First-principles data

With DFT-r2SCAN, we obtain for interstitial La in the core of the full 60° dislocation of Si in Fd-3m, #227 (Burgers vector 1/2⟨110⟩, line along ⟨110⟩, glide plane (111), core structure: glide set, with a 5/7 ring and its core atoms paired along the line, one defect per 15.4 Å of line) a nearest-neighbor distance of La at the dislocation core, charge state +1 of 2.78 Å, a Löwdin atomic charge of La at the dislocation core (defect charge state +1) of 0.33 e, a separation between the most favourable binding site and the centre of the dislocation core in charge state +1 of 1.2 Å and an excess Voronoi volume, in the undecorated dislocation core, of the lowest-energy site for defect charge +1 of 8.9 %.